diamond-cubic Ge [Fd-3m], C on Ge's site next to a vacancy of Ge, net spin 1 μB at charge -1 and 2 μB at charge -2
functional: HISS
remark: the spin is unsure; such values missed their lab check
relaxation energy (charge -1, from the geometry of charge -2): 0.11 eV
Huang Rhys factor (charge -1, from the geometry of charge -2): 10
effective phonon energy (charge -1, along the -1/-2 configuration coordinate): 10 meV
relaxation energy (charge -2, from the geometry of charge -1): 0.13 eV
Huang Rhys factor (charge -2, from the geometry of charge -1): 12
effective phonon energy (charge -2, along the -1/-2 configuration coordinate): 11 meV

(111) face of bare copper, ordered monolayer of the thiol C6H6S (R-SH → RS* + ½ H2, R = phenyl), 4.55 molecules/nm², 2 per cell
functional: rev-vdW-DF2
remark: not checked against measurements; without the metal adatoms that real thiolates bind
reaction energy per molecule (from the uncoated surface and the gas, negative if favourable): -1.34 eV
reaction energy per area (from the uncoated surface and the gas, negative if favourable): -6.1 eV/nm²

bare monoclinic-phase ZrO₂ (1̄11) substrate, surface Zr atom (bonded to 6 O, and to Cl of the adsorbate; 1.4 Å below the adsorbate-free surface's top heavy atom; one of 2 alike) beside reacted AlCl3 (split into AlCl2 (on O and Zr) and Cl (on Zr)), adsorbed at a surface density of 0.75 × 10¹⁴ per cm²
functional: HSE06 ΔSCF on r²SCAN+rVV10 geometries
remark: its lab check passed, but had no case like this; its calibration, in a metal, may not carry over; other products may be lower; less sure for a transition metal in a compound
core-level Zr 3d5/2 binding energy (from the vacuum level of the adsorbate-free surface, calibrated to one measured line): 186.78 eV

α-quartz silicon(IV) oxide, B substitutional on Si next to interstitial F, charge -1, C1 symmetry, local vibrational mode: the 3rd highest of 4, in a phonon gap
functional: r²SCAN
remark: its lab check passed, but had no case like this
harmonic wavenumber: 945 cm-1
harmonic wavenumber (¹⁰B in place of ¹¹B at the defect's B): 953 cm-1

isolated system of one neutral zinc atom and one neutral yttrium atom, energetically most favorable electronic state identified
functional: scalar-relativistic r²SCAN
highest occupied orbital energy (0.25 Å apart): -4.12 eV
highest occupied orbital energy (0.3 Å apart): -4.36 eV
highest occupied orbital energy (0.35 Å apart): -4.29 eV
highest occupied orbital energy (0.4 Å apart): -3.16 eV
highest occupied orbital energy (0.45 Å apart): -2.52 eV
highest occupied orbital energy (0.5 Å apart): -3.39 eV

gas-phase dissociative ionization e⁻ + BMe(NEtMe) → BMe⁺ + NEtMe + 2 e⁻
functional: B2GP-PLYP-D3(BJ)//ωB97X-D3(BJ)
remark: not checked against measurements
thermochemical threshold energy at 0 K: 12.80 eV

clean (110) surface of tungsten, F atom (in F4Mo; bonded to Mo) of reacted MoF6 (split into F4Mo (on W) and 2 × F (on W)), adsorbed at a surface density of 0.88 × 10¹⁴ per cm²
functional: PBEsol ΔSCF on r²SCAN+rVV10 geometries
remark: its lab check passed, but had no case like this; other products may be lower
core-level F 1s binding energy (from the Fermi level, calibrated to one measured line): 683.78 eV

isolated system of one neutral arsenic atom and one neutral cesium atom, lowest-lying state found, taken as positive with the positive pole at Cs
functional: scalar-relativistic r²SCAN
dipole moment (2.2 Å apart): 6.42 D
dipole moment (2.4 Å apart): 7.14 D
dipole moment (2.6 Å apart): 7.44 D
dipole moment (2.8 Å apart): 8.51 D